DFT results

* interstitial hydrogen in amorphous InGaZnO4, 168-atom sample no. 3: DD-PBE0 (remark: a learned potential made the glass; not checked against measurements) charge transition level ε(+1/-1) below the CBM using the lowest-energy site of each charge state (-1 state restricted to the hydride) -0.53 eV, Ec − E(+1/-1), lowest-energy site for each charge state -0.12 eV